compound & space group & system & theory & result \\
\hline
Ba$_{2}$SbNbTe$_{6}$ & P$\bar{3}$m1 & at p = 1 GPa & PBEsol & unit-cell edge length a 7.497 angstrom; cell length c 6.637 angstrom; density 6.450 g/cm3; nearest-neighbor distance averaged over all atoms 3.013 angstrom; shortest Te–neighbor distance in the first coordination shell 2.813 angstrom; maximum first-shell bond length around tellurium 2.924 angstrom \\
Ni$_{2}$RuMo$_{3}$Si$_{3}$ & P3m1 & +1% (0001) biaxial strain & PBE & unit-cell edge length a 3.995 angstrom; cell length c 10.02 angstrom; density 7.082 g/cm3; nearest-neighbor distance averaged over all atoms 2.414 angstrom; shortest Ru–neighbor distance in the first coordination shell 2.446 angstrom; maximum first-shell bond length around ruthenium 2.558 angstrom \\
ordered Cd$_{0.5}$Zn$_{0.5}$Te & P3m1 & - & PBE & unit-cell edge length a 4.510 angstrom; cell length c 7.457 angstrom; density 5.475 g/cm3; nearest-neighbor distance averaged over all atoms 2.729 angstrom; shortest Te–neighbor distance in the first coordination shell 2.681 angstrom; maximum first-shell bond length around tellurium 2.856 angstrom \\
Hf$_{3}$SnO$_{8}$ & P3m1 & +1.6% (0001) biaxial strain & LDA & unit-cell edge length a 6.371 angstrom; cell length c 10.00 angstrom; density 3.694 g/cm3; nearest-neighbor distance averaged over all atoms 1.921 angstrom; shortest Hf–neighbor distance in the first coordination shell 1.906 angstrom; maximum first-shell bond length around hafnium 1.934 angstrom \\